With vdW-DF2, we obtain for SiH3(NEt2) adsorbed on Ru(0001), with a full layer of H in fcc hollows (intact molecule, surface coverage 0.99 nm^-2) a shortest Si(adsorbate)-Ru(surface) bond length of 2.48 Å.